α-cristobalite SiO2(101) surface with 4.9 single silanol groups per nm², band of the Zr-O stretch of O bonded to Hf and Zr (mixed with the Hf-O stretch of O bonded to Hf and Zr; one mode per cell) at the reacting site after the step Hf-O-H* + ZrCl4 → Hf-O-ZrCl3* + HCl (earlier: HfCl4 binds at O-H and loses Cl as HCl, then H2O replaces the grafted group's Cl with OH, releasing HCl (three times)), 1.6 nm² cell by DFT (PBEsol) (remark: such values missed their lab check in r2SCAN+rVV10; the product may have lower forms; less sure, as it couples to atoms that were held) -> harmonic wavenumber 613 cm-1